Simulation summary

According to HSE06+D3(BJ), ordered VSe0.75S1.25 in #8 has a density of states within about 0.4 eV of the Fermi level of 0.133 states/eV per atom, a spin polarisation near the Fermi level of 53.37 % and a largest spin moment on one atom of 1.304 μB.
At the DFT (LDA) level, Ge5C in P-6m2 shows a density of states within about 0.4 eV of the Fermi level of 0.144 states/eV per atom.